1. YInO3 in P63cm: r²SCAN shifted to the HSE06 gap refractive index at 589 nm (across c) 1.98, refractive index at 589 nm (along c) 2.00
2. magnesium scandium aluminum sulfide MgScAlS4 in Imma: r²SCAN shifted to the HSE06 gap refractive index at 589 nm (along a) 2.50, refractive index at 589 nm (along b) 2.52, refractive index at 589 nm (along c) 2.50
3. cesium lead yttrium chloride CsPbYCl6 in P312: r²SCAN+rVV10 shifted to the HSE06 gap refractive index at 589 nm (across c) 1.76, refractive index at 589 nm (along c) 1.72
4. C13H9CdNO4 in C2/c: r²SCAN+rVV10 shifted to the HSE06 gap refractive index at 589 nm (at 49° from c) 1.53, refractive index at 589 nm (along b) 1.85, refractive index at 589 nm (at 31° from a) 1.92
5. Rb4S5Te2 in Cm: r²SCAN+rVV10 shifted to the HSE06 gap refractive index at 589 nm (at 33° from a) 1.95, refractive index at 589 nm (at 23° from c) 2.18, refractive index at 589 nm (along b) 2.28
6. Br3CuI in P-1: r²SCAN+rVV10 shifted to the HSE06 gap refractive index at 589 nm (at 28° from a) 2.91, refractive index at 589 nm (at 41° from b) 1.39, refractive index at 589 nm (nearly perpendicular to the ab plane) 1.86
7. potassium promethium dysprosium selenide K3PmDy2Se6 in C2/m: r²SCAN+rVV10 shifted to the HSE06 gap refractive index at 589 nm (perpendicular to the ab plane) 2.31, refractive index at 589 nm (along b) 2.49, refractive index at 589 nm (along a) 2.49
8. ClPmSe in P2_1/m: r²SCAN+rVV10 shifted to the HSE06 gap refractive index at 589 nm (perpendicular to the ab plane) 2.29, refractive index at 589 nm (along b) 2.37, refractive index at 589 nm (along a) 2.55
9. NO2SrTa in Pc: r²SCAN shifted to the HSE06 gap refractive index at 589 nm (at 22° from a) 2.44, refractive index at 589 nm (along b) 2.47, refractive index at 589 nm (at 57° from c) 2.66
10. thallium lead telluride Tl2Pb2Te3 in C2/m: r²SCAN+rVV10 shifted to the HSE06 gap refractive index at 589 nm (at 24° from c) 4.77, refractive index at 589 nm (at 23° from a) 6.25, refractive index at 589 nm (along b) 6.44
11. C14H20N2O2 in P2_1/c: r²SCAN+rVV10 shifted to the HSE06 gap refractive index at 589 nm (along b) 1.70, refractive index at 589 nm (at 35° from a) 1.71, refractive index at 589 nm (at 33° from c) 1.89
12. potassium uranium plutonium selenide K2U2PuSe6 in C2/m: r²SCAN+rVV10 shifted to the HSE06 gap refractive index at 589 nm (at 3° from a) 2.08, refractive index at 589 nm (nearly perpendicular to the ab plane) 2.33, refractive index at 589 nm (along b) 2.48
13. uranium titanium iodide UTiI6 in C2/m: r²SCAN+U+rVV10 shifted to the HSE06 gap refractive index at 589 nm (at 4° from c) 1.07, refractive index at 589 nm (at 30° from b) 2.21, refractive index at 589 nm (at 30° from a) 2.22
14. magnesium manganese tantalum oxide Mg2MnTaO6 in P1: r²SCAN+U shifted to the HSE06 gap refractive index at 589 nm (at 62° from a) 2.01, refractive index at 589 nm (at 15° from c) 2.16, refractive index at 589 nm (at 32° from a) 2.18
15. C10H17Cl4N3V in P-1: r²SCAN+rVV10 shifted to the HSE06 gap refractive index at 589 nm (at 47° from c) 1.60, refractive index at 589 nm (at 38° from a) 1.76, refractive index at 589 nm (at 56° from c) 1.94
16. MnO6PoSr in P312: r²SCAN shifted to the HSE06 gap refractive index at 589 nm (across c) 2.31, refractive index at 589 nm (along c) 2.05